Calculated properties

At the DD-RSH-CAM level, a Na_Zn center in ordered Mg0.5Zn0.5Se (#115) (chemically ordered alloy) (remark: a lower state may be missing; a further charge may be stable; this method missed its lab check) shows a lowest stable net charge of -1 e. According to r²SCAN-D4//ωB97X-D3(BJ), the gas-phase ion-pair formation e⁻ + MnCp(C2Me2)(CO) → MnCp(C2Me2)⁻ + CO⁺ + e⁻ (C2Me2: 2-butyne) (remark: not checked against measurements; a ground state's spin is unsure) has a thermochemical threshold Eth(0 K) of 14.77 eV. According to ωB97M-V/SMD//B3LYP-D4, the first intermediate in the aqueous cleavage of the Si-C bond of SiF3-CH=CH2 (a cluster model of a low-k film, as made or after a plasma) by water (3 further explicit waters, in pure water, associative path; at this point: adduct) has a Si(central)–C(leaving) Wiberg index of 0.77, an IAO atomic charge at the Si centre of 1.92 e, a partial charge on the leaving carbon from intrinsic atomic orbital analysis of -0.62 e and a Si–O Wiberg index for the newly created bond of 0.56. At the RPBE on rescaled r²SCAN geometries level, a free-standing 0.83 nm diameter [100] nanowire of ZrSi2 (Cmcm) (12 atoms per repeat, as Zr4Si8) (remark: this method missed its lab check on elements' work functions; partly reconstructed from the ideal cut) shows a WF of 3.97 eV. At the PBEsol level, Al/V co-substituted anatase TiO2 with 1 Al and 1 V on the Ti sublattice per 16 f.u. (lowest-energy configuration found, zero stress, space group Pm, axes of the ideal anatase cell with a ≤ b) (remark: the same calculation in r2SCAN+rVV10 missed its lab check; the cell is polar, so this may be a frozen ferroelectric's response) shows an ω_soft (E ∥ a) of 62 cm⁻¹, a soft-mode frequency ωs in the b direction of 197 cm⁻¹, a soft-mode frequency along the c axis of 313 cm⁻¹, a soft-mode fraction of the ionic dielectric tensor component ε_ion,aa of 0.18, a fraction of the b-axis ionic permittivity due to the soft mode of 0.26 and a ratio of the soft-mode dielectric strength to the ionic permittivity along c of 0.18. According to r²SCAN+rVV10, the reaction Ge2H5* + H* → GeH2* + GeH4(g) (elimination from an adsorbed fragment; the group's GeH3 leaves with the other site's H, and its Ge atom bonds to that site) at two bonded surface atoms (Si-Ge2H5 and Si-H) on otherwise hydrogen-covered (110) surface of silicon (simulation box cross-sectional area: 1.25 nm2) has a change in zero-point energy on reaction to the separated products of -0.05 eV. At the rev-vdW-DF2 level, CH3CH2CHC adsorbed on Al/Ru-terminated RuAl(110) shows a total net Bader charge summed over the adsorbate atoms of -0.69 e, a Δφ on adsorption at 1.01 nm² per adsorbate of -0.40 eV and a harmonic ν_max of the adsorbate of 3012 cm⁻¹. According to r²SCAN+rVV10, one H2O molecule in amorphous Y2Si2O7 (at one cell's bottleneck, centred 1.05 Å from the nearest atom of the undisturbed glass, closest contact H to O 1.55 Å, at the transition state) (remark: a learned potential made the glass; bonds of the glass change; for the intact gas, which may also react with the glass; what the saddle joins is unconfirmed; the barrier is only a lower bound for its path; a lower path may be missing) has an ω_harm of the guest (highest mode, fixed host) of 3520 cm⁻¹, a 2nd highest guest harmonic frequency in the frozen-host approximation of 3020 cm⁻¹, a 3rd highest harmonic vibrational wavenumber of the guest in the rigid glass of 1650 cm⁻¹, a harmonic wavenumber ν̃ of the 4th highest guest mode in a rigid glass matrix of 970 cm⁻¹, a harmonic wavenumber ν̃ of the 5th highest guest mode in a rigid glass matrix of 720 cm⁻¹ and a harmonic wavenumber ν̃ of the 6th highest guest mode in a rigid glass matrix of 590 cm⁻¹. At the PBEsol on r²SCAN geometries level, interstitial La in WN (Pm-3m) (remark: not checked against measurements; a lower resting form isn't counted) shows a dissolution energy of La, referenced to bulk La of 3.22 eV. At the ωB97M-V/SMD//B3LYP-D4 level, Sn-N scission by HF2⁻ at an oxidized Sn nitride surface (aqueous, cluster model SnF3-NHSn(OH)3) (1 M etchant, 3 more waters treated explicitly, bond from the metal to the incoming group forms first) (remark: this method missed its lab check; the metal has fewer neighbors than in many solids, so may react far more easily than its film; the metal may hold too few waters; ωB97M-V's barriers on metals are below measured ones; forms with a further bridge, which can be much lower, were left out) shows an activation free energy at 25 °C (largest rise from the reactants or any earlier minimum) of 109.2 kJ mol⁻¹ and a lg(k/s⁻¹) per bond from Eyring theory at 25 °C and c(etchant) = 1 mol/L of -6.3. According to HSE06, a La_Hf center in ordered Hf0.5Zr0.5O2 (#7) (μ_tot(q = +2) = 3 μB, μ_tot(q = +1) = 2 μB) (remark: the same atoms are lower as another defect; the spin is unsure; the host also self-traps holes; from an extrapolated curve; such barriers missed their lab check, and real ones can be far lower) has a ΔEb for h⁺ capture (Marcus), initial charge state +1 of 0.11 eV. At the r²SCAN+rVV10 level, ferroelectric orthorhombic (Pca2_1) Hf0.5Zr0.5O2(001) sandwiched between RuAl(110) electrodes under short-circuit conditions (10 cation planes thick, ordered alloy, CsCl-type RuAl strained to fit the film, abrupt single-domain model, polarization counted from cubic fluorite, at the interface that the polarization points away from) (remark: not checked against measurements) shows a surface density of contacts between the film's Zr and the electrode's Ru of 6.3 per nm², a minimum distance between Zr in the film and Ru in the electrode of 2.72 Å, an average Zr–Ru contact length (Zr in the film, Ru in the electrode) of 3.26 Å, a surface density of contacts between the film's Hf and the electrode's Ru of 6.3 per nm², a minimum distance between Hf in the film and Ru in the electrode of 2.75 Å and an average Hf–Ru contact length (Hf in the film, Ru in the electrode) of 3.32 Å. According to HSE06 on r²SCAN geometries, the metal atom (of those within 4 Å) whose 1s level changes most at interstitial H (charge +1) in amorphous phase of In-Ga-Zn-O with 2:1:1 cation stoichiometry (remark: such values missed their lab check; a learned potential made the glass; some sites aren't minima in HSE06; some sites include a lasting rearrangement of the glass) has a ⁶⁷Zn nuclear quadrupole coupling constant C_Q (mean absolute value, 7 sites with Zn in that position) of 32.3 MHz, a minimum magnitude of the ⁶⁷Zn quadrupolar coupling constant C_Q over 7 sites where that atom is Zn of 9.1 MHz, a max abs(C_Q) of ⁶⁷Zn over 7 sites where the atom is Zn of 52.0 MHz and a SD (1σ) of abs(C_Q) for ⁶⁷Zn over 7 Zn sites of 17.3 MHz. At the r²SCAN+rVV10//rev-vdW-DF2 level, BH2 on acac-precovered Mo(110) (2.3 acac/nm²) (1.75 nm² cell, acac: acetylacetonate) (remark: the same calculation in rev-vdW-DF2 missed its lab check on clean surfaces; the layer rearranges into a higher form than its reference, and a lower one may exist; the layer has a lower arrangement that the search missed) shows a formation energy relative to BH3(g) and H2(g) of -2.54 eV. According to r2SCAN, an In atom (bonded to 6 O; 3.69 Å from the defect) at an O vacancy (charge +2; the missing O was bonded to 1 In, 2 Ga and 1 Zn; nearest metals Ga at 1.9 Å, Zn at 2.2 Å, In at 2.3 Å, Ga at 2.4 Å and Ga at 3.5 Å) in amorphous In-Ga-Zn oxide (In:Ga:Zn = 1:4:1) (remark: not checked against measurements; a learned potential made the glass; includes a lasting rearrangement of the glass; without the cell's charged background, about 0.2 eV higher per unit of positive charge; with the core hole its sign may differ) has a ΔEB(In 1s, initial state) with respect to the pristine-film In average of 0.12 eV and an initial-state ΔBE(In 1s) vs. the same atom without the defect of 0.05 eV. According to HSE06 on r²SCAN geometries, GaN (hexagonal, P63mc) with 2.78% B occupancy on the Ga site (1.2×10²¹ cm⁻³) (without spin-orbit coupling, periodic arrangement of neutral dopant atoms, undoped bulk r2SCAN cell dimensions) (remark: not checked against measurements) has a free carriers per dopant in the host bands of 0.00, a computed undoped band-gap energy Eg0 of 3.199 eV and a computed HOMO–LUMO gap of the doped supercell over the sampled k-points of 3.138 eV.